Computed values

With r²SCAN, we obtain for the Mössbauer hyperfine parameters of 193Ir in Rh2Ir2Cu in P-3m1, trigonal a ΔEQ(Ir) of 0.46 mm/s, a Vzz(Ir) of 3.00 ×10²¹ V/m² and an EFG asymmetry parameter η at the Ir site of 0.00.

Calculations on the 197Au Mössbauer spectrum of Ag2Au2Ga3 in C2/m with r²SCAN yield a ΔEQ(Au) of 0.71 mm/s, a Vzz(Au) of 6.66 ×10²¹ V/m² and an EFG asymmetry parameter η at the Au site of 0.04.

Calculations on the Mössbauer hyperfine parameters of 193Ir in Ta4NiIr in I422, tetragonal with r²SCAN yield a ΔEQ(Ir) of -0.62 mm/s, a Vzz(Ir) of -3.99 ×10²¹ V/m² and an EFG asymmetry parameter η at the Ir site of 0.00.

With r²SCAN, we obtain for the Mössbauer hyperfine parameters of 197Au in V4AuGa in Cmmm, orthorhombic a ΔEQ(Au) of -1.70 mm/s, a Vzz(Au) of -16.0 ×10²¹ V/m² and an EFG asymmetry parameter η at the Au site of 0.02.